* MgHfO3 (R-3): fully quasi-harmonic phonons in HSE06 (with r2SCAN's k-mesh correction) HSE06 fully quasi-harmonic mean linear CTE at 300 K 8.3 10⁻⁶/K
* tetragonal Sc₂NiIn₈ (P4/mmm): fully quasi-harmonic phonons in HSE06 (with r2SCAN's k-mesh correction) HSE06 fully quasi-harmonic mean linear CTE at 300 K 20.9 10⁻⁶/K
* zincblende aluminum arsenide (F-43m): fully quasi-harmonic phonons in HSE06 (with r2SCAN's k-mesh correction) HSE06 fully quasi-harmonic mean linear CTE at 300 K 4.1 10⁻⁶/K; vs expt.: linear thermal expansion coefficient = 5.2 10⁻⁶/K (300 K)
* cubic Fe₂TiSi (Fm-3m): fully quasi-harmonic phonons in HSE06 (with r2SCAN's k-mesh correction) HSE06 fully quasi-harmonic mean linear CTE at 300 K 6.2 10⁻⁶/K
* B2 nickel monoaluminide (Pm-3m): fully quasi-harmonic phonons in HSE06 (with r2SCAN's k-mesh correction) HSE06 fully quasi-harmonic mean linear CTE at 300 K 13.1 10⁻⁶/K; vs expt.: linear thermal expansion coefficient = 15 10⁻⁶/K
* tetragonal ordered AlSb₀.₅P₀.₅ (P-4m2): fully quasi-harmonic phonons in HSE06 (with r2SCAN's k-mesh correction) HSE06 fully quasi-harmonic mean linear CTE at 300 K 4.1 10⁻⁶/K
* rhombohedral ordered Ga₀.₅Al₀.₅Sb (R3m): fully quasi-harmonic phonons in HSE06 (with r2SCAN's k-mesh correction) HSE06 fully quasi-harmonic mean linear CTE at 300 K 5.6 10⁻⁶/K
* rocksalt hafnium carbide (Fm-3m): fully quasi-harmonic phonons in HSE06 (with r2SCAN's k-mesh correction) HSE06 fully quasi-harmonic mean linear CTE at 300 K 5.6 10⁻⁶/K; vs expt.: linear thermal expansion coefficient = 6.6 10⁻⁶/K (B1 (NaCl), MC_x)